Crystal & Symmetry & System & Functional & Result \\
\hline
diamond cubic Si & - & $\mathrm{Zn_{Si}}$–$\mathrm{Co_{i}}$ complex, charge state -1, S = 1, approximately C_3v symmetry & PBEsol on HSE06 geometries & net spin on all the Co atoms 1.24 electrons; net spin on all the Si atoms 0.65 electrons; net spin on all the Zn atoms 0.12 electrons \\
cubic MgO & Fm-3m & $\mathrm{Co_{Mg}}$, charge 0, spin 3/2, about D2h symmetry & r2SCAN on HSE06 geometries & net spin on all the Co atoms 2.66 electrons; net spin on all the Mg atoms 0.01 electrons; net spin on all the O atoms 0.33 electrons \\